Simulation summary

We ran revPBE0 on In2GaAlP4 (I-4) (remark: doubtful: it includes the strain energy of another functional's geometry) and found that its mixing enthalpy with respect to I-42m In3AlP4 and I-42m Ga3AlP4 is 3.881 meV/atom.